| formula | symmetry | functional | net moment [μB per atom] |
|---|---|---|---|
| TlTi6B11 | P-6m2 | r²SCAN | 0.00 |